Simulation summary

DFT (r2SCAN) gives the point defect Bi_In in InSiTe3 (No. 162) (substituted fraction x = 1/6) a calculated widest gap in the density of states around EF of 0.707 eV and a calculated electronic gap between occupied and empty levels of 0.707 eV.

hybrid DFT (HSE06) gives VFe2Pt3 (P4/mmm) (remark: doubtful: it includes the strain energy of another functional's geometry) a formation energy of -0.57 eV per atom.